Computed values

With DFT-PBEsol, we obtain for NbPtCu (P-6m2, no. 187) a formation energy from the elements of -0.4 eV per atom. With DFT-r2SCAN, we obtain for Ca2Au3Si (R-3m, no. 166) a c-axis resistivity–mean free path product of 11.64 10⁻¹⁶ Ω m².